{"formula": "W thermal ALD process W(C6H6)2/1,3-cyclohexadiene on W(110)", "case": "doses: 10 Pa for 2 s then 100 Pa for 10 s, with 5 s purges, chd: 1,3-cyclohexadiene", "xc": "a mean-field microkinetic model on optB88-vdW//rev-vdW-DF2 (worse than guessing on published processes)", "remark": "this model missed its lab check; the model has no sink for the precursor's carbon, so any that stays limits growth; no growth of W, with solid WC favoured; that may be false, as this functional puts deposition too far uphill; the lack of growth may be false, as a ligand can't leave in the model", "net W gain per ALD cycle at a substrate temperature of 100 °C [atoms/nm²]": 0.00}